DFT results

r2SCAN+rVV10 predicts that Ga7AlAs8 (F-43m) has an average volume per atom of 22.5 Å³ per atom.
r2SCAN gives Sm3InS6 (Pnnm) a formation energy per atom of -2.01 eV per atom.